DFT results

[DFT (r2SCAN)] sodium strontium zinc fluoride NaSrZnF₆ [P312]: average volume per atom = 14.7 A^3/atom
[r2SCAN+U+rVV10] RbMgNiCl6 [C2]: average volume per atom = 27.1 A^3/atom
[r2SCAN+rVV10] NaPbLaCl6 [P-31c]: average volume per atom = 29.7 A^3/atom
[DFT (r2SCAN)] V-Mn-Ru compound VMn₂Ru₃ [P4/mmm]: average volume per atom = 13.5 A^3/atom